At the HISS level, MgZn5S2Te4 (space group Cm) shows an average volume per atom of 25.9 A^3/atom.